Formula; Symmetry; System; Method; Surface energy [J/m2]
La3TiSb5; P63/mcm; (10-10) surface; r²SCAN+rVV10; 0.76
B₂K₃Nb₃O₁₂; P31m; (0001) surface; r²SCAN+rVV10; 0.78